Computed values

tetragonal FeIr$_3$Zr$_4$ (#139) by r2SCAN → average volume per atom 17.6 Å^3/atom
NbS2 (P63/mmc) by r²SCAN-L → near-Fermi-level density of states (DOS, window half-width ≈ 0.4 eV) 0.605 states/eV per atom